{"formula": "Na₃HoEr₂Te₆", "sg": "C2/m", "xc": "r²SCAN+rVV10", "formation energy [eV/atom]": -1.55}
{"formula": "braggite (PdPt₃S₄)", "xc": "r²SCAN shifted to the HSE06 gap", "refractive index at 589 nm (across c)": 4.41, "refractive index at 589 nm (along c)": 5.04}
{"formula": "PbCoOsO₆", "sg": "P312", "xc": "r²SCAN+U", "nearest neighbours (Co–O) [Å]": 1.89, "nearest neighbours (Os–O) [Å]": 1.89, "nearest neighbours (Pb–O) [Å]": 2.49}
{"formula": "ScPtCuAu", "sg": "I4̄m2", "xc": "r2SCAN meta-GGA", "mean Bader charge (Sc) [e]": 1.67, "mean Bader charge (Pt) [e]": -0.95, "mean Bader charge (Cu) [e]": 0.02, "mean Bader charge (Au) [e]": -0.74}
{"formula": "BaRhIn₃", "sg": "Cmmm", "xc": "r2SCAN meta-GGA", "mean Bader charge (Ba) [e]": 1.19, "mean Bader charge (Rh) [e]": -0.95, "mean Bader charge (In) [e]": -0.08}
{"formula": "La₈Co₃Ir₂", "sg": "C2/m", "xc": "r2SCAN meta-GGA", "mean Bader basin volume (La) [Å³]": 28.9, "mean Bader basin volume (Co) [Å³]": 26.4, "mean Bader basin volume (Ir) [Å³]": 35.5}
{"formula": "RbC₄O₂N₂H₃S (rubidium 2-thiobarbiturate)", "sg": "C2/m", "xc": "r2SCAN meta-GGA", "formation energy [eV/atom]": -0.59}
{"formula": "CrNi₁₄Ge", "sg": "P4/mmm", "xc": "r2SCAN meta-GGA", "states at the Fermi level per eV per atom of its element (Cr 3d)": 0.96, "states at the Fermi level per eV per atom of its element (Ni 3d)": 1.05, "states at the Fermi level per eV per atom of its element (Ge 4s)": 0.037, "states at the Fermi level per eV per atom of its element (Ge 4p)": 0.30}